Relaxed structures from a DFT study of Zr(NMe2)4 adsorbed on GaN(0001), with OH on three in four of the top Ga atoms and H2O on the rest

They can include metastable forms and reference structures, such as a clean host or a free molecule. Learned potentials proposed many of the starting structures, and made any amorphous part.

A slab (C8Ga48H48N52O12Zr), relaxed in r2SCAN+rVV10 with the first 57 atoms held:
169
Lattice="11.0056 0 0 -5.5028 9.5311 0 0 0 36" pbc="T T F"
H 1.828 0.011 5
H -0.904 1.588 5.001
H 1.827 3.166 5.001
H 7.331 3.188 5
H 4.599 4.765 5.001
H 7.33 6.343 5
H 1.828 6.365 5.001
H -0.904 7.942 5.001
H 1.827 9.52 5.001
N 7.339 0.003 6.021
N 4.586 1.588 5.954
N 10.085 1.588 6.021
N 1.836 3.18 6.021
N 7.339 3.174 6.02
N -0.917 4.766 5.954
N 4.582 4.765 6.021
N -3.667 6.357 6.02
N 1.836 6.351 6.021
N -0.921 7.942 6.021
N 4.586 7.942 5.954
N -3.667 9.528 6.02
Ga 3.708 0.068 6.604
Ga 0.917 1.588 6.64
Ga 6.341 1.589 6.604
Ga 3.708 3.109 6.604
Ga -1.795 3.245 6.604
Ga 0.839 4.766 6.604
Ga 6.42 4.765 6.64
Ga -1.795 6.286 6.604
Ga 3.708 6.422 6.604
Ga 0.917 7.942 6.64
Ga 6.342 7.943 6.604
Ga 3.708 9.463 6.603
N 3.668 0 8.56
N 9.171 0 8.56
N 0.917 1.589 8.56
N 6.42 1.589 8.56
N -1.834 3.177 8.56
N 3.668 3.177 8.56
N 0.917 4.766 8.56
N 6.42 4.766 8.56
N -1.834 6.354 8.56
N 3.668 6.354 8.56
N -4.586 7.943 8.56
N 0.917 7.943 8.56
Ga 1.834 0 9.198
Ga 7.337 0 9.198
Ga -0.917 1.589 9.198
Ga 4.586 1.589 9.198
Ga 1.834 3.177 9.198
Ga 7.337 3.177 9.198
Ga -0.917 4.766 9.198
Ga 4.586 4.766 9.198
Ga -3.668 6.354 9.198
Ga 1.834 6.354 9.198
Ga -0.917 7.943 9.198
Ga 4.586 7.943 9.198
N -0.907 1.593 11.129
N 4.582 1.599 11.139
N 1.831 3.179 11.149
N 7.34 3.17 11.141
N 4.596 4.772 11.143
N 1.831 6.344 11.146
N -3.664 6.35 11.146
N -0.914 7.935 11.143
N 4.584 7.954 11.134
N -3.668 9.522 11.129
N 1.822 9.524 11.14
N -0.919 4.776 11.153
Ga 3.67 0 11.773
Ga 9.164 0.017 11.769
Ga 0.925 1.573 11.781
Ga 6.413 1.584 11.792
Ga -1.826 3.176 11.784
Ga 3.67 3.187 11.782
Ga 0.907 4.762 11.81
Ga 6.435 4.76 11.793
Ga -1.837 6.359 11.823
Ga 3.671 6.368 11.769
Ga 0.915 7.93 11.802
Ga 6.418 7.939 11.785
N 3.673 0.007 13.691
N 9.159 0.037 13.701
N 0.94 1.558 13.71
N 6.4 1.573 13.742
N -1.823 3.173 13.714
N 3.671 3.213 13.744
N 6.442 4.745 13.736
N 3.685 6.384 13.709
N 0.924 7.909 13.744
N 6.403 7.931 13.727
N 0.905 4.749 13.788
N -1.84 6.365 13.791
Ga 1.832 3.15 14.319
Ga 4.611 4.794 14.303
Ga 4.575 7.986 14.303
Ga -0.9 1.607 14.365
Ga 4.567 1.587 14.358
Ga 7.343 3.146 14.366
Ga -0.937 4.759 14.414
Ga 1.858 6.34 14.394
Ga 7.327 6.351 14.42
Ga -0.906 7.971 14.395
Ga -3.644 9.496 14.38
Ga 1.828 9.515 14.358
O -0.531 1.361 16.159
O 4.274 1.761 16.182
O 1.953 2.73 16.213
O 7.551 3.114 16.19
O -1.14 4.525 16.249
O 4.675 5.105 16.195
O 2.298 6.159 16.156
O 6.893 6.401 16.202
O -0.787 8.219 16.209
O 4.399 8.384 16.222
O -3.46 9.256 16.194
O 1.953 9.429 16.198
H 2.896 2.275 16.344
H -1.943 3.939 16.298
H 4.732 9.358 16.334
H 1.246 2.064 16.402
H 3.815 5.593 16.406
H 5.53 5.66 16.37
H -3.916 8.434 16.445
H 3.417 8.524 16.381
H 7.437 2.211 16.521
H -1.693 8.452 16.489
H 1.147 9.005 16.537
H 4.375 0.901 16.611
H 1.597 5.935 16.817
H -0.869 1.95 16.907
H -3.455 6.108 16.921
H 8.687 0.87 18.285
H 1.902 7.548 18.336
H 0.15 7.677 18.312
H 6.78 4.204 18.407
N -1.069 2.57 18.527
H 2.166 4.037 18.463
N 0.877 5.711 18.507
N -2.829 5.786 18.475
H 7.832 2.372 18.635
Zr -0.974 4.71 18.584
H 2.982 5.58 18.627
H 6.074 5.797 18.643
H 0.214 0.888 18.702
H -3.565 7.753 18.738
C 0.98 7.143 18.776
H -1.81 7.614 18.768
C 8.739 1.806 18.86
H 1.014 2.447 18.87
C 2.091 5.017 18.936
C 6.93 5.16 18.912
C 0.094 1.906 19.105
C -2.733 7.114 19.07
H 1.002 7.382 19.848
H 8.709 1.536 19.924
H 2.152 4.887 20.024
H 6.885 5.016 19.999
H 0.021 1.832 20.199
H -2.754 7.078 20.169
H 8.347 3.547 20.715
N -0.918 4.748 20.674
H 0.752 5.935 21.149
C -1.95 4.027 21.393
C -0.047 5.382 21.634
H -1.525 3.24 22.036
H -2.53 4.695 22.049
H 0.418 4.644 22.308
H -0.599 6.087 22.277

A slab (C8Ga48H48N52O12Zr), relaxed in r2SCAN+rVV10 with the first 57 atoms held:
169
Lattice="11.0056 0 0 -5.5028 9.5311 0 0 0 36" pbc="T T F"
H 1.828 0.011 5
H -0.904 1.588 5.001
H 1.827 3.166 5.001
H 7.331 3.188 5
H 4.599 4.765 5.001
H 7.33 6.343 5
H 1.828 6.365 5.001
H -0.904 7.942 5.001
H 1.827 9.52 5.001
N 7.339 0.003 6.021
N 4.586 1.588 5.954
N 10.085 1.588 6.021
N 1.836 3.18 6.021
N 7.339 3.174 6.02
N -0.917 4.766 5.954
N 4.582 4.765 6.021
N -3.667 6.357 6.02
N 1.836 6.351 6.021
N -0.921 7.942 6.021
N 4.586 7.942 5.954
N -3.667 9.528 6.02
Ga 3.708 0.068 6.604
Ga 0.917 1.588 6.64
Ga 6.341 1.589 6.604
Ga 3.708 3.109 6.604
Ga -1.795 3.245 6.604
Ga 0.839 4.766 6.604
Ga 6.42 4.765 6.64
Ga -1.795 6.286 6.604
Ga 3.708 6.422 6.604
Ga 0.917 7.942 6.64
Ga 6.342 7.943 6.604
Ga 3.708 9.463 6.603
N 3.668 0 8.56
N 9.171 0 8.56
N 0.917 1.589 8.56
N 6.42 1.589 8.56
N -1.834 3.177 8.56
N 3.668 3.177 8.56
N 0.917 4.766 8.56
N 6.42 4.766 8.56
N -1.834 6.354 8.56
N 3.668 6.354 8.56
N -4.586 7.943 8.56
N 0.917 7.943 8.56
Ga 1.834 0 9.198
Ga 7.337 0 9.198
Ga -0.917 1.589 9.198
Ga 4.586 1.589 9.198
Ga 1.834 3.177 9.198
Ga 7.337 3.177 9.198
Ga -0.917 4.766 9.198
Ga 4.586 4.766 9.198
Ga -3.668 6.354 9.198
Ga 1.834 6.354 9.198
Ga -0.917 7.943 9.198
Ga 4.586 7.943 9.198
N -0.915 1.606 11.133
N 4.579 1.59 11.144
N 1.834 3.181 11.145
N 7.334 3.167 11.137
N 4.595 4.769 11.139
N -3.656 6.343 11.145
N 1.828 6.351 11.144
N 4.588 7.95 11.129
N -3.671 9.528 11.13
N 1.826 9.523 11.138
N -0.918 4.778 11.155
N -0.912 7.938 11.155
Ga 9.17 0.015 11.756
Ga 0.919 1.584 11.774
Ga 6.414 1.58 11.793
Ga -1.841 3.192 11.795
Ga 3.672 3.183 11.78
Ga 0.911 4.767 11.808
Ga 6.433 4.755 11.792
Ga -1.831 6.359 11.835
Ga 3.668 6.364 11.761
Ga -4.58 7.932 11.769
Ga 0.922 7.936 11.816
Ga -1.84 9.528 11.786
N 3.646 0 13.72
N 9.179 0.026 13.684
N 0.924 1.582 13.706
N 6.4 1.564 13.735
N -1.85 3.204 13.731
N 3.674 3.204 13.742
N 6.435 4.74 13.73
N 3.685 6.379 13.695
N 6.422 7.921 13.7
N 0.913 4.758 13.77
N -1.83 6.372 13.814
N 0.94 7.924 13.768
Ga -0.916 1.614 14.325
Ga 1.833 3.165 14.316
Ga 4.606 4.794 14.294
Ga 4.594 7.97 14.265
Ga 4.569 1.581 14.358
Ga 7.335 3.15 14.4
Ga -0.928 4.774 14.442
Ga 1.865 6.338 14.415
Ga 7.327 6.341 14.414
Ga -0.898 7.979 14.409
Ga -3.686 9.515 14.355
Ga 1.852 9.529 14.375
O -0.661 1.82 16.131
O 4.299 1.69 16.195
O 2.021 2.82 16.222
O 7.396 2.893 16.221
O 4.67 5.076 16.192
O 2.34 6.191 16.162
O 6.888 6.314 16.186
O -0.862 8.298 16.218
O 4.593 8.3 16.191
O -3.985 9.464 16.182
O 2.132 9.495 16.203
O -0.853 4.65 16.295
H 2.926 2.313 16.35
H -0.767 3.683 16.43
H 3.807 5.585 16.394
H 5.538 5.631 16.358
H 3.764 8.82 16.402
H 5.424 8.839 16.378
H 4.335 0.774 16.529
H 7.51 0.878 16.515
H 1.294 2.223 16.502
H 0.049 8.287 16.542
H 9.526 1.931 16.632
H 6.516 2.973 16.61
H -3.444 8.779 16.598
H 1.659 6.074 16.896
H -3.433 6.157 16.918
H 1.578 8.044 18.198
H -2.223 8.191 18.26
H 0.501 1.545 18.437
H -3.964 7.878 18.418
H 9.158 1.098 18.505
N 0.985 6.026 18.48
N -2.738 6.164 18.471
H 2.464 4.524 18.604
H -0.12 7.829 18.623
H 8 2.42 18.692
Zr -0.915 5.061 18.678
H 6.242 5.583 18.723
N -0.986 3.001 18.82
H 3.062 6.16 18.833
C 0.889 7.445 18.812
C -2.966 7.569 18.766
C 8.961 2.042 19.041
H 1.115 3.121 18.959
H 7.414 4.297 18.974
C 2.217 5.49 19.048
C 0.304 2.4 19.102
C 7.24 5.366 19.133
H -2.932 7.785 19.843
H 1.123 7.64 19.867
H 8.861 1.771 20.104
H 0.376 2.035 20.138
H 2.154 5.374 20.141
H 7.21 5.543 20.217
H -0.957 7.327 20.724
N -0.951 5.213 20.765
H -1.029 3.186 21.307
C -0.974 6.499 21.433
C -1.024 4.172 21.765
H -1.878 6.616 22.052
H -0.112 6.626 22.107
H -1.936 4.264 22.378
H -0.174 4.218 22.464

A slab (C8Ga48H48N52O12Zr), relaxed in r2SCAN+rVV10 with the first 57 atoms held:
169
Lattice="11.0056 0 0 -5.5028 9.5311 0 0 0 36" pbc="T T F"
H 1.828 0.011 5
H -0.904 1.588 5.001
H 1.827 3.166 5.001
H 7.331 3.188 5
H 4.599 4.765 5.001
H 7.33 6.343 5
H 1.828 6.365 5.001
H -0.904 7.942 5.001
H 1.827 9.52 5.001
N 7.339 0.003 6.021
N 4.586 1.588 5.954
N 10.085 1.588 6.021
N 1.836 3.18 6.021
N 7.339 3.174 6.02
N -0.917 4.766 5.954
N 4.582 4.765 6.021
N -3.667 6.357 6.02
N 1.836 6.351 6.021
N -0.921 7.942 6.021
N 4.586 7.942 5.954
N -3.667 9.528 6.02
Ga 3.708 0.068 6.604
Ga 0.917 1.588 6.64
Ga 6.341 1.589 6.604
Ga 3.708 3.109 6.604
Ga -1.795 3.245 6.604
Ga 0.839 4.766 6.604
Ga 6.42 4.765 6.64
Ga -1.795 6.286 6.604
Ga 3.708 6.422 6.604
Ga 0.917 7.942 6.64
Ga 6.342 7.943 6.604
Ga 3.708 9.463 6.603
N 3.668 0 8.56
N 9.171 0 8.56
N 0.917 1.589 8.56
N 6.42 1.589 8.56
N -1.834 3.177 8.56
N 3.668 3.177 8.56
N 0.917 4.766 8.56
N 6.42 4.766 8.56
N -1.834 6.354 8.56
N 3.668 6.354 8.56
N -4.586 7.943 8.56
N 0.917 7.943 8.56
Ga 1.834 0 9.198
Ga 7.337 0 9.198
Ga -0.917 1.589 9.198
Ga 4.586 1.589 9.198
Ga 1.834 3.177 9.198
Ga 7.337 3.177 9.198
Ga -0.917 4.766 9.198
Ga 4.586 4.766 9.198
Ga -3.668 6.354 9.198
Ga 1.834 6.354 9.198
Ga -0.917 7.943 9.198
Ga 4.586 7.943 9.198
N 7.331 0.008 11.146
N -0.915 1.609 11.139
N 4.589 1.588 11.145
N 1.836 3.171 11.137
N -0.918 4.766 11.145
N 4.597 4.772 11.149
N 7.336 6.335 11.142
N 1.829 6.353 11.135
N -0.912 7.948 11.132
N 4.585 7.951 11.135
N -3.672 9.521 11.132
N 7.33 3.175 11.155
Ga 9.175 0.019 11.763
Ga 0.921 1.577 11.776
Ga 6.413 1.594 11.82
Ga 3.675 3.179 11.778
Ga 9.161 3.191 11.809
Ga 0.916 4.762 11.782
Ga 6.426 4.756 11.833
Ga -1.83 6.363 11.784
Ga 3.663 6.364 11.773
Ga 0.918 7.942 11.789
Ga 6.424 7.925 11.774
Ga -1.839 9.53 11.784
N 9.189 0.04 13.697
N 0.932 1.567 13.712
N 3.674 3.188 13.716
N 0.927 4.75 13.729
N -1.822 6.374 13.71
N 3.659 6.39 13.711
N 0.925 7.94 13.724
N 6.416 7.905 13.712
N -1.854 9.527 13.717
N 6.401 1.591 13.793
N 9.15 3.2 13.769
N 6.425 4.746 13.803
Ga 1.846 3.165 14.292
Ga 4.587 7.965 14.273
Ga 1.852 9.518 14.338
Ga -0.894 1.619 14.353
Ga 4.545 1.587 14.384
Ga -0.912 4.79 14.367
Ga 4.569 4.794 14.363
Ga -3.645 6.349 14.404
Ga 1.835 6.355 14.382
Ga -0.914 7.96 14.368
Ga -3.679 9.5 14.368
Ga 7.33 3.167 14.474
O 7.691 0.02 16.161
O 4.142 1.581 16.202
O -0.614 1.796 16.173
O 1.891 2.852 16.214
O 4.374 4.885 16.159
O -0.784 5.196 16.151
O 1.935 6.27 16.213
O -3.477 6.38 16.238
O -0.846 8.273 16.183
O 4.647 8.296 16.192
O -3.977 9.316 16.199
H 5.523 8.814 16.348
H 1.067 2.341 16.434
H 2.735 2.286 16.374
O 7.437 2.902 16.376
H 3.544 5.358 16.373
H -2.551 6.122 16.394
H 3.852 8.852 16.406
H 4.118 0.646 16.476
H 7.399 1.922 16.464
H 1.138 5.791 16.497
H -3.523 8.497 16.47
H 9.616 2.203 16.579
H -0.687 7.44 16.644
H 1.517 9.009 16.598
H -1.083 4.56 16.833
H 5.494 4.77 17.368
H 5.611 1.013 17.999
H 4.546 2.933 18.419
N 5.73 4.678 18.381
H -0.436 6.038 18.394
H 0.584 3.845 18.472
H 6.533 6.619 18.469
H 1.029 9.111 18.472
H 4.777 6.545 18.616
H -0.401 2.409 18.713
Zr 7.594 3.43 18.729
N -1.483 4.224 18.667
H 3.655 4.42 18.714
H -2.154 6.23 18.741
C 6.254 0.597 18.776
C 4.595 3.901 18.922
C 5.711 6.054 18.908
N 7.425 1.421 18.983
C -0.294 3.455 19.006
C -1.269 5.63 18.981
H 3.405 9.461 19.191
H 5.661 0.49 19.7
C 8.434 0.739 19.767
H 4.714 3.769 19.997
H -1.025 5.777 20.041
H 5.789 6.037 19.995
H 9.218 1.429 20.089
H -0.076 3.498 20.084
H 8.003 0.296 20.677
N 7.302 3.738 20.78
H -2.966 5.718 20.864
H 6.335 1.911 21.179
C 7.664 4.932 21.517
C 6.658 2.815 21.692
H 6.8 5.347 22.061
H 5.773 3.267 22.168
H -2.567 4.725 22.273
H 7.333 2.521 22.511

A slab (C8Ga48H48N52O12Zr), relaxed in r2SCAN+rVV10 with the first 57 atoms held:
169
Lattice="11.0056 0 0 -5.5028 9.5311 0 0 0 36" pbc="T T F"
H 1.828 0.011 5
H -0.904 1.588 5.001
H 1.827 3.166 5.001
H 7.331 3.188 5
H 4.599 4.765 5.001
H 7.33 6.343 5
H 1.828 6.365 5.001
H -0.904 7.942 5.001
H 1.827 9.52 5.001
N 7.339 0.003 6.021
N 4.586 1.588 5.954
N 10.085 1.588 6.021
N 1.836 3.18 6.021
N 7.339 3.174 6.02
N -0.917 4.766 5.954
N 4.582 4.765 6.021
N -3.667 6.357 6.02
N 1.836 6.351 6.021
N -0.921 7.942 6.021
N 4.586 7.942 5.954
N -3.667 9.528 6.02
Ga 3.708 0.068 6.604
Ga 0.917 1.588 6.64
Ga 6.341 1.589 6.604
Ga 3.708 3.109 6.604
Ga -1.795 3.245 6.604
Ga 0.839 4.766 6.604
Ga 6.42 4.765 6.64
Ga -1.795 6.286 6.604
Ga 3.708 6.422 6.604
Ga 0.917 7.942 6.64
Ga 6.342 7.943 6.604
Ga 3.708 9.463 6.603
N 3.668 0 8.56
N 9.171 0 8.56
N 0.917 1.589 8.56
N 6.42 1.589 8.56
N -1.834 3.177 8.56
N 3.668 3.177 8.56
N 0.917 4.766 8.56
N 6.42 4.766 8.56
N -1.834 6.354 8.56
N 3.668 6.354 8.56
N -4.586 7.943 8.56
N 0.917 7.943 8.56
Ga 1.834 0 9.198
Ga 7.337 0 9.198
Ga -0.917 1.589 9.198
Ga 4.586 1.589 9.198
Ga 1.834 3.177 9.198
Ga 7.337 3.177 9.198
Ga -0.917 4.766 9.198
Ga 4.586 4.766 9.198
Ga -3.668 6.354 9.198
Ga 1.834 6.354 9.198
Ga -0.917 7.943 9.198
Ga 4.586 7.943 9.198
N -0.918 1.589 11.131
N 1.843 3.178 11.14
N 7.332 3.167 11.141
N -0.927 4.779 11.13
N 4.587 4.757 11.14
N 1.836 6.36 11.133
N 7.331 6.353 11.139
N -0.908 7.942 11.143
N 4.586 7.956 11.141
N -3.662 9.526 11.141
N 7.332 -0.001 11.154
N 4.59 1.586 11.159
Ga 9.167 0.009 11.799
Ga 0.916 1.587 11.759
Ga 6.421 1.585 11.819
Ga -1.832 3.186 11.771
Ga 3.677 3.171 11.806
Ga 0.906 4.772 11.758
Ga 6.422 4.759 11.788
Ga -1.843 6.365 11.797
Ga 3.677 6.359 11.771
Ga 0.922 7.937 11.806
Ga 6.416 7.939 11.795
Ga -1.827 9.522 11.797
N 0.918 1.592 13.684
N -1.822 3.196 13.694
N 6.425 4.747 13.712
N 0.9 4.768 13.684
N -1.853 6.379 13.741
N 3.691 6.362 13.691
N 6.413 7.945 13.745
N -1.822 9.511 13.747
N 9.165 0.03 13.753
N 6.423 1.578 13.799
N 3.675 3.158 13.79
N 0.933 7.922 13.759
Ga 1.83 0.005 14.325
Ga -0.904 1.623 14.346
Ga 1.815 3.179 14.275
Ga 1.868 6.32 14.337
Ga 4.597 1.557 14.415
Ga 7.367 3.188 14.371
Ga -0.926 4.784 14.358
Ga 4.606 4.777 14.369
Ga 7.314 6.349 14.392
Ga -0.905 7.933 14.404
Ga 4.577 7.957 14.374
Ga 1.838 9.513 14.405
O 1.875 0.299 16.141
O 2.04 5.876 16.127
O -0.603 1.873 16.168
O 1.582 3.318 16.199
O 7.69 3.301 16.171
O 4.52 4.886 16.2
O -0.928 4.984 16.196
O 7.043 6.271 16.213
O 4.365 8.166 16.19
O 4.535 1.192 16.285
H 1.57 4.322 16.349
H 3.001 5.71 16.301
O -0.727 7.866 16.281
O 1.838 9.356 16.289
H 3.567 1.099 16.4
H 0.674 2.915 16.373
H 1.009 0.603 16.456
H -1.68 4.465 16.522
H 5.339 5.332 16.477
H 7.364 5.401 16.501
H -0.834 6.915 16.496
H 2.71 8.945 16.486
H 9.584 2.217 16.554
H 7.142 2.687 16.717
H 4.941 7.57 16.682
H 1.653 7.156 17.31
H -2.593 9.23 17.361
H 4.895 3.05 17.852
Zr 0.136 9.422 17.881
H 8.531 1.168 18.073
N 6.531 1.786 18.201
H -0.072 5.872 18.319
H -2.322 7.004 18.301
N 1.395 7.408 18.278
N -2.199 9.12 18.307
H 6.344 3.879 18.392
H -3.866 7.83 18.396
C 5.744 2.968 18.533
H 1.587 5.324 18.535
H 8.318 2.838 18.593
H 3.13 8.596 18.555
H 3.117 1.663 18.66
C 7.905 1.824 18.685
C -2.831 7.858 18.747
C 0.879 6.118 18.79
H 3.349 6.879 18.915
H 1.66 0.726 19.029
C 2.649 7.72 18.987
C 2.755 0.721 19.075
H 5.365 2.991 19.564
H 8.037 1.515 19.73
H -2.816 7.78 19.831
H 0.772 6.151 19.869
H -0.747 7.457 20.037
H 2.429 7.924 20.035
N 0.118 9.388 20
H 3.076 0.651 20.113
H 6.341 1.748 20.618
C -0.407 8.239 20.707
C 5.946 0.828 21.022
H -1.26 8.517 21.349
H 0.346 7.798 21.383
H 5.057 1.082 21.625
H 6.688 0.423 21.732

The free adsorbate (C8H24N4Zr), relaxed in r2SCAN+rVV10:
37
C8H24N4Zr
Zr -0.03 -0.009 -0.007
C 1.423 2.301 -1.643
N 1.47 1.017 -0.984
C 2.76 0.378 -1.131
H 2.167 2.998 -1.229
H 1.628 2.216 -2.722
H 0.437 2.758 -1.529
H 2.765 -0.605 -0.648
H 3.566 0.973 -0.674
H 3.028 0.226 -2.188
C -0.77 -0.104 2.956
N 0.322 0.078 2.021
C 1.559 0.402 2.692
H -0.941 0.795 3.569
H -1.702 -0.323 2.425
H -0.579 -0.937 3.648
H 2.363 0.545 1.967
H 1.866 -0.395 3.386
H 1.475 1.328 3.283
C -2.067 2.125 0.085
N -1.872 0.793 -0.447
C -3.042 0.288 -1.122
H -1.17 2.465 0.622
H -2.903 2.168 0.799
H -2.27 2.863 -0.706
H -2.857 -0.719 -1.501
H -3.912 0.24 -0.45
H -3.328 0.924 -1.973
C -0.019 -2.184 -1.997
N 0.007 -1.986 -0.562
C 0.147 -3.224 0.165
H -0.105 -1.222 -2.52
H 0.897 -2.672 -2.366
H -0.872 -2.801 -2.313
H 0.169 -3.032 1.239
H -0.686 -3.913 -0.041
H 1.075 -3.754 -0.104

A slab (Ga48H24N48O12), relaxed in r2SCAN+rVV10 with the first 57 atoms held:
132
Lattice="11.0056 0 0 -5.5028 9.5311 0 0 0 29" pbc="T T F"
H 1.828 0.011 5
H -0.904 1.588 5.001
H 1.827 3.166 5.001
H 7.331 3.188 5
H 4.599 4.765 5.001
H 7.33 6.343 5
H 1.828 6.365 5.001
H -0.904 7.942 5.001
H 1.827 9.52 5.001
N 7.339 0.003 6.021
N 4.586 1.588 5.954
N 10.085 1.588 6.021
N 1.836 3.18 6.021
N 7.339 3.174 6.02
N -0.917 4.766 5.954
N 4.582 4.765 6.021
N -3.667 6.357 6.02
N 1.836 6.351 6.021
N -0.921 7.942 6.021
N 4.586 7.942 5.954
N -3.667 9.528 6.02
Ga 3.708 0.068 6.604
Ga 0.917 1.588 6.64
Ga 6.341 1.589 6.604
Ga 3.708 3.109 6.604
Ga -1.795 3.245 6.604
Ga 0.839 4.766 6.604
Ga 6.42 4.765 6.64
Ga -1.795 6.286 6.604
Ga 3.708 6.422 6.604
Ga 0.917 7.942 6.64
Ga 6.342 7.943 6.604
Ga 3.708 9.463 6.603
N 3.668 0 8.56
N 9.171 0 8.56
N 0.917 1.589 8.56
N 6.42 1.589 8.56
N -1.834 3.177 8.56
N 3.668 3.177 8.56
N 0.917 4.766 8.56
N 6.42 4.766 8.56
N -1.834 6.354 8.56
N 3.668 6.354 8.56
N -4.586 7.943 8.56
N 0.917 7.943 8.56
Ga 1.834 0 9.198
Ga 7.337 0 9.198
Ga -0.917 1.589 9.198
Ga 4.586 1.589 9.198
Ga 1.834 3.177 9.198
Ga 7.337 3.177 9.198
Ga -0.917 4.766 9.198
Ga 4.586 4.766 9.198
Ga -3.668 6.354 9.198
Ga 1.834 6.354 9.198
Ga -0.917 7.943 9.198
Ga 4.586 7.943 9.198
N -0.911 1.59 11.139
N 7.341 3.169 11.131
N -0.917 4.771 11.133
N 4.579 4.765 11.145
N 7.331 6.342 11.127
N 1.83 6.364 11.142
N -0.915 7.948 11.145
N 4.586 7.953 11.135
N -3.663 9.53 11.144
N 1.829 9.52 11.146
N 4.589 1.598 11.152
N 1.833 3.175 11.153
Ga 3.68 0.007 11.796
Ga 9.167 0.006 11.793
Ga 0.916 1.58 11.786
Ga 6.43 1.583 11.799
Ga -1.83 3.183 11.782
Ga 3.668 3.177 11.802
Ga 0.91 4.777 11.782
Ga 6.423 4.751 11.774
Ga -1.842 6.356 11.781
Ga 3.668 6.372 11.777
Ga 0.909 7.94 11.823
Ga 6.42 7.929 11.77
N 3.681 0.023 13.748
N 9.171 0.018 13.73
N 0.928 1.569 13.748
N 6.438 1.58 13.735
N -1.821 3.187 13.711
N 6.416 4.731 13.703
N 0.911 4.78 13.724
N -1.859 6.354 13.707
N 3.678 6.387 13.714
N 6.429 7.919 13.703
N 3.658 3.189 13.791
N 0.895 7.93 13.784
Ga 1.806 3.187 14.305
Ga 4.598 4.795 14.295
Ga -3.66 9.499 14.294
Ga 4.625 1.593 14.413
Ga 10.081 1.6 14.371
Ga 7.361 3.161 14.373
Ga -0.933 4.781 14.375
Ga 7.326 6.327 14.364
Ga 1.848 6.356 14.383
Ga -0.953 7.933 14.399
Ga 4.603 7.978 14.374
Ga 1.842 9.528 14.416
O 4.983 1.639 16.203
O -0.633 1.825 16.187
O 1.495 3.21 16.229
O 7.591 3.259 16.2
O -0.937 4.979 16.198
O 4.664 5.103 16.205
O 2.118 6.027 16.194
O 6.999 6.173 16.187
O -1.363 7.942 16.201
O 4.88 8.17 16.181
O -3.616 9.226 16.212
O 2.061 9.361 16.22
H 0.592 2.708 16.373
H 3.844 5.614 16.439
H 5.519 5.662 16.358
H -2.806 8.621 16.388
H -4.477 8.771 16.45
H 1.376 4.144 16.509
H 7.424 5.349 16.482
H -1.333 7.024 16.523
H 9.544 2.062 16.629
H 6.828 2.848 16.634
H -1.59 4.382 16.586
H 4.161 8.691 16.567
H 6.783 0.171 16.677
H 1.865 6.79 16.729
H 4.22 1.603 16.788
